DFT results

compound & symmetry & method & formation enthalpy [eV/atom] \\
\hline
Ta2PbSe & P4/nmm & r²SCAN & -0.4 \\
RbVF3 & P63/mmc & r²SCAN & -3.0 \\
MoS4 & Cmmm & rev-vdW-DF2 & 0.1 \\
CsGaTe2 & C2/c & r²SCAN & -0.9 \\
MgAlGeN3 & R3m & r²SCAN & -0.8 \\
TiV8 & I4/mmm & r²SCAN & 0.0 \\
Ba2CuTaTe5 & Pm & r²SCAN & -1.1 \\
Zn2AsN3 & Imm2 & r²SCAN & -0.1 \\
Cu2PdGeO5 & P2/m & r²SCAN & -1.1 \\
Bi2CrS4 & Pnma & r²SCAN+rVV10 & -0.6 \\
La2WO5(O2) & P212121 & r²SCAN+rVV10 & -2.9 \\
Al4Si3 & P-4m2 & r²SCAN & 0.1 \\
Ti4CrFeC4H2 & P4mm & PBEsol & -0.6 \\
InVO3 & C2 & r²SCAN+U & -2.2 \\
AgCu2SbO4 & C2/c & r²SCAN+rVV10 & -0.9 \\
Al(NO3)3 & P-3c1 & r²SCAN & -0.7 \\